Simulation summary

Formula; Symmetry; measured; Theory; Remark; Result
AuZn; I41/amd; -; DFT (r2SCAN); -; "average Bader charge of Au -0.56 e; average Bader charge of Zn 0.56 e"
Y2PtGa; P21/m; -; DFT (r2SCAN); -; "unscreened intraband plasma energy 3.13 eV; smallest principal value of unscreened ħω_p 2.57 eV; lowest volume plasmon energy E_p 12.97 eV; localised surface plasmon Q factor (−ε_1/ε_2) for 633 nm light 0.35; percentage of solar radiation absorbed by an opaque slab 42 %; daylight transmission at 10 nm thickness 34 %"
C2H9BKN; P21/c; -; r2SCAN+rVV10; -; "hole effective mass along the c axis 3.8 m_e; m_h* (∥ b) 10 m_e"
beta-CdUO4; -; -; DFT (r2SCAN); -; "second-order elastic constant C11 233 GPa; second-order elastic constant C12 46.5 GPa; second-order elastic constant C13 94.9 GPa; second-order elastic constant C22 181 GPa; second-order elastic constant C23 118 GPa; second-order elastic constant C33 356 GPa"
CrMnRh2; P4/mmm; -; DFT (r2SCAN); -; "λ_dip (reflectance) 670 nm; reflectance at the dip minimum 57 %"
Ca4Cd3In; I4/mmm; -; DFT (r2SCAN); -; worst-axis resistivity scaling figure of merit ρ_0 × λ 13.8 ×10⁻¹⁶ Ω m²
Rh3IrZn; C2/m; -; DFT (r2SCAN); -; net magnetic moment μ 0.0 μB per atom
KCuMn2Br8; P-3; -; r2SCAN+U+rVV10; -; "main component V_zz of the EFG tensor at K -0.03 ×10²¹ V/m²; main component V_zz of the EFG tensor at Cu -0.44 ×10²¹ V/m²; η of the EFG at Cu 0.00; magnitude of the Cu quadrupole coupling constant 2.31 MHz; highest Cu NQR frequency 1.16 MHz; main component V_zz of the EFG tensor at Mn -0.64 ×10²¹ V/m²"
YTe2; C2/m; -; r2SCAN+rVV10; -; "colour parameter L* 67; a* 1; yellowness (b*) 0.00; CIELAB chroma 1"
AuZnGa2; P21/m; -; DFT (r2SCAN); metallic, and in good metals electrons carry most of the heat; "ratio of bulk to shear moduli (K/G) 3.85; longitudinal sound velocity v_L 3.56 km/s; shear wave velocity 1.56 km/s; v_m 1.77 km/s; Θ_D 203 K; κ_min 0.55 W m-1 K-1"
RbLaZnS3; Cmcm; -; r2SCAN+rVV10; -; "zinc 3d band centre (filled states only, valence band top at zero) -5.86 eV; number of electrons in occupied 3p states per S atom 5.0; sulfur 3p band centre (filled states only, valence band top at zero) -1.31 eV"
SrAg2TiF8; P2/m; -; r2SCAN shifted to the HSE06 gap; -; "static index of refraction (electronic only) 1.64; high-frequency relative permittivity 2.68; RI at 589 nm 1.67; birefringence in the long-wavelength limit 0.063; optical anisotropy Δn (589 nm) 0.076; Abbe number 25"
trigonal Ge4Sb2Te7; -; -; r2SCAN+rVV10; -; electron band mass 0.21 m_e
TiZn2; Fd-3m; -; DFT (r2SCAN); -; "spontaneous magnetization 0.35 T; DOS spin polarization at E_F 23 %"
BaAu11; I41/amd; -; DFT (r2SCAN); -; theoretical E_g^SOC 0.00 eV
SnSb3Se6; P21/m; -; r2SCAN+rVV10; -; "number of electrons in occupied 5s states per Sn atom 1.8; Sn 5s-band center vs. E_F (occupied states) -5.66 eV; number of electrons in occupied 5p states per Sn atom 1.8; number of electrons in occupied 5s states per Sb atom 1.9; Sb 5s-band center vs. E_F (occupied states) -8.61 eV; number of electrons in occupied 5p states per Sb atom 2.5"
Na3Cd2IrO6; C2/m; -; DFT (r2SCAN); -; "main component V_zz of the EFG tensor at Cd 6.76 ×10²¹ V/m²; η of the EFG at Cd 0.36"
tetragonal LiNH2; -; density 1.178 g/cm³ (290.65 K); DFT (r2SCAN); -; "rigidity modulus 16.5 GPa; elastic modulus 41.4 GPa; Poisson's ratio 0.26; D_calc 1.22 g/cm³; modulus of hydrostatic compression 28.6 GPa; universal anisotropy index A^U 0.16"
CrW2Se2S4; R3m; -; r2SCAN+rVV10; -; electron band mass 1.60 m_e
NbNi9Al2; P4/mmm; -; DFT (r2SCAN); -; formation energy per atom -0.4 eV atom⁻¹
Cr2RhIr; Cmmm; -; DFT (r2SCAN); -; electronic DOS at the Fermi energy 1.08 per eV per atom
YNiAl; Pnma; -; DFT (r2SCAN); -; "number of electrons in occupied 4d states per Y atom 2.2; Y 4d-band center vs. E_F (occupied states) -2.36 eV; number of electrons in occupied 3d states per Ni atom 8.9; Ni 3d-band center vs. E_F (occupied states) -2.09 eV; number of electrons in occupied 3p states per Al atom 2.4; Al 3p-band center vs. E_F (occupied states) -2.73 eV"
GaVO4; I-4; -; DFT (r2SCAN); -; "electron eff. mass (ab plane) 2.5 m_e; electron mass parallel to the c-axis 1.9 m_e"
BaSrAu2As2; P-3m1; -; r2SCAN+rVV10; -; "minimum gold–arsenic bond distance d_min 2.61 Å; minimum strontium–gold bond distance d_min 3.31 Å; minimum barium–arsenic bond distance d_min 3.45 Å"